formula, case, theory, reacting C-H bond length in reactant 1 [Å], Mayer's bond order for the reacting carbon-hydrogen bond in the first-listed reactant, first reactant's Hirshfeld charge on ruthenium [e], q_Hirshfeld(C) at the reaction site in the first reactant [e]
gas-phase abstraction Ru(Me-amd)2(CO)2 + OH → Ru(CH3NC(CH3)NCH2)(Me-amd)(CO)2 + H2O, "Me-amd: N,N'-dimethylacetamidinate", ωB97X-D3(BJ), 1.10, 0.96, 0.42, -0.07